Computed values

a rearranged form of bare β-Si3N4(0001), after replacing 2 N by 3 O at 2.0 places per nm², 1.50 nm² cell | r²SCAN+rVV10 (remark: a rebuilt layer, which a real surface needn't reach) | highest occupied level of the slab's upper half (relative to vacuum) -6.63 eV | lowest unoccupied level of the slab's upper half (relative to vacuum) -2.94 eV
pristine rutile SnO2(110) after substitution of 2 Cl for each of 0.8 O/nm², surface area of 1.29 nm² per cell | HSE06//r²SCAN+rVV10 (remark: sensitive to the slab's thickness) | highest occupied level of the slab's upper half (relative to vacuum) -8.54 eV | lowest unoccupied level of the slab's upper half (relative to vacuum) -6.36 eV